Computed values

* amorphous SiO₂ with 4.1 OH/nm², reaction O-H* + Si2H6 → O-SiH3* + SiH4 (first ligand exchange), 1.45 nm² cell: r²SCAN+rVV10 (remark: this method missed its lab check on barriers; one patch of a glass that a learned potential made) activation barrier (from the adsorbed state) 1.84 eV, transition-state energy (relative to the separated reactants) 1.33 eV, reverse barrier (from the adsorbed products) 2.71 eV, overall barrier (largest rise from any state to a later one, desorption included) 1.84 eV
* amorphous InGaZnO₄, Zn atom (bonded to 5 O; to 4 O without the defect; 2.65 Å from the defect) at interstitial H (charge -1; as a hydroxyl; nearest metals Ga at 2.6 Å, Zn at 2.6 Å, Zn at 2.7 Å, In at 3.0 Å and Ga at 3.2 Å): r²SCAN (remark: not checked against measurements; a learned potential made the glass; it may ionize in a larger cell; metals trap two of the electrons, and in HSE06 such forms are almost never as stable as charge +1; includes a lasting rearrangement of the glass; without the cell's charged background, about 0.2 eV higher per unit of positive charge; with the core hole its sign may differ) initial-state Zn 1s binding-energy shift (relative to its element's mean in the defect-free film) -0.01 eV, initial-state Zn 1s binding-energy shift (relative to the same atom without the defect) 0.01 eV